Calculated properties

1. a free-standing (100) film of 8 cation layers cut from tetragonal (P42/nmc) HfO2, indexed on a 3.6 × 3.6 × 5.2 Å cell, with 4 H2O taken up on each face per 37 Å² cell: r²SCAN+rVV10 (remark: not checked against measurements; it may have no barrier to the lower form; some molecules are loosely bound and turn easily; sensitive to the arrangement of H; only metastable) ECoN in cation layer 1 (numbered from the side with the higher vacuum level) 6.6, ECoN in cation layer 2 (numbered from the side with the higher vacuum level) 7.0, ECoN in cation layer 3 (numbered from the side with the higher vacuum level) 7.0, ECoN in cation layer 4 (numbered from the side with the higher vacuum level) 6.7, ECoN in cation layer 5 (numbered from the side with the higher vacuum level) 6.9, ECoN in cation layer 6 (numbered from the side with the higher vacuum level) 6.6
2. freestanding (101)-oriented Hf₀.₅Zr₀.₅O₂ thin film 8 cation layers thick, cut from the ferroelectric orthorhombic Pca2_1 phase, pristine surfaces, applied biaxial strain +3%, c-axis polarization, Hf and Zr occupying alternate cation planes: r²SCAN+rVV10 (remark: not checked against measurements; it may have no barrier to the lower form; only metastable) effective coordination number CN_eff for cation plane 1, starting from the surface with positive polarization charge 4.8, effective coordination number CN_eff for cation plane 2, starting from the surface with positive polarization charge 6.3, effective coordination number CN_eff for cation plane 3, starting from the surface with positive polarization charge 6.4, effective coordination number CN_eff for cation plane 4, starting from the surface with positive polarization charge 6.2, effective coordination number CN_eff for cation plane 5, starting from the surface with positive polarization charge 6.5, effective coordination number CN_eff for cation plane 6, starting from the surface with positive polarization charge 6.6
3. a free-standing (101) film of 8 cation layers cut from polar orthorhombic (Pca21) ZrO2, polar axis c, with 1 NH3 taken up on each face per 37 Å² cell: r²SCAN+rVV10 (remark: not checked against measurements; it may have no barrier to the lower form; only metastable) effective coordination number CN_eff for cation plane 1, starting from the surface with positive polarization charge 5.8, effective coordination number CN_eff for cation plane 2, starting from the surface with positive polarization charge 5.7, effective coordination number CN_eff for cation plane 3, starting from the surface with positive polarization charge 6.5, effective coordination number CN_eff for cation plane 4, starting from the surface with positive polarization charge 6.1, effective coordination number CN_eff for cation plane 5, starting from the surface with positive polarization charge 6.3, effective coordination number CN_eff for cation plane 6, starting from the surface with positive polarization charge 6.4